Computed values

1. Ru(acac)2(CO)2* → Ru(CH3C(O)CHC(CH2)O)(acac)(CO)2* + H* (acac = acetylacetonate) on Ru(0001) with a preadsorbed CH3 layer of 5.0 per nm², 1.59 nm² cell, acac: acetylacetonate: harmonic transition-state theory on optB88-vdW//rev-vdW-DF2 (remark: the same calculation in rev-vdW-DF2 missed its lab check on clean surfaces' barriers; may be too fast, as any rise to the separated fragments isn't counted) 200 °C forward rate constant, log10(k/s⁻¹) 10.7, 300 °C forward rate constant, log10(k/s⁻¹) 11.1, 400 °C forward rate constant, log10(k/s⁻¹) 11.3